[DFT (LDA)] tetragonal iron telluride (No. 129), free-standing 2D crystal, number of layers: 3: magnetization M = 0.98 μ_B/atom
[rev-vdW-DF2] ZrPbSe₂S (No. 8): ΔH_mix relative to PbZrS₃ (R3m) and PbZrSe₃ (R3m) = -12.93 meV/atom